| Formula | Symmetry | System | Theory | Result |
|---|---|---|---|---|
| As1 B4 P1 Sb2 | No. 121 | neutral Sb-on-As antisite, 32-atom simulation cell | HSE06 | calculated widest gap near the Fermi level 1.333 eV; calculated gap between filled and empty levels 1.333 eV |
| Ba4 Bi1 O1 P1 | No. 107 | - | r²SCAN | volume 35.2 Å³/atom |